compound, symmetry, system, theory, E_strained − E_unstrained [meV/atom], mean in-plane stress (negative in compression) [GPa]
PbGaIO6, P312, "(0001) biaxial strain, ε = +0.5%", r2SCAN, 0.568, 1.304